DFT results

## HfZrO4 in Pc, +3% biaxial strain in the (001) plane
PBE results
unit cell dimension a: 5.321 Å
unit cell dimension b: 5.374 Å
unit-cell parameter c: 5.245 Å
D_calc: 7.528 g/cm3
nearest-neighbor distance averaged over all atoms: 2.130 Å
shortest Zr–X distance (X in the first shell): 2.110 Å

## monoclinic YSc2Al3N6 in Cm, No. 8
PBEsol results
remark: without LO-TO splitting
highest optical phonon frequency at Γ: 690 cm^-1